Simulation summary

crystal & symmetry & system & theory & result \\
\hline
cubic ZrNbMoCu & F-43m & - & TM & DOS near EF (about ±0.2 eV) 0.894 states/eV per atom; Fermi-surface average of vF 3.715 10⁵ m/s \\
rhombohedral GeSi₈C & R3m & - & DFT-HSE06 & DOS near EF (about ±0.2 eV) 0.022 states/eV per atom; GH 67.70 GPa; Young's modulus (Voigt–Reuss–Hill average) 166.7 GPa; elastic constant C11 186.7 GPa; elastic constant C12 60.22 GPa; elastic constant C13 49.46 GPa \\
Nb3C & Immm & - & r2SCAN+rVV10 & DOS near EF (about ±0.2 eV) 0.632 states/eV per atom; Fermi-surface average of vF 3.612 10⁵ m/s \\
rhombohedral Cd₂Fe₃Si & R-3m & +2.4% biaxial strain in the (0001) plane & DFT-PBEsol & DOS near EF (about ±0.2 eV) 0.776 states/eV per atom; spin polarisation of the electronic states near the Fermi level -55.31 %; max. atomic spin moment ms 2.057 Bohr magnetons; half-trace of the in-plane stress tensor (compression negative) 5.494 GPa \\
tetragonal LaNiO₂ & P4/mmm & -3% biaxial strain in the (100) plane & MN15-L & DOS near EF (about ±0.2 eV) 0.142 states/eV per atom; spin polarisation of the electronic states near the Fermi level -27.88 %; max. atomic spin moment ms 1.076 Bohr magnetons \\
rhombohedral Ta₂Si₃Ge₅ & R3m & - & SCAN+rVV10 & DOS near EF (about ±0.2 eV) 0.528 states/eV per atom \\
monoclinic NbTiGe₂ & P2/m & - & r2SCAN+SOC & DOS near EF (about ±0.2 eV) 0.490 states/eV per atom; Fermi-surface average of vF 4.692 10⁵ m/s \\
orthorhombic TaW₄Ru & Cmm2 & - & WC & DOS near EF (about ±0.2 eV) 0.827 states/eV per atom \\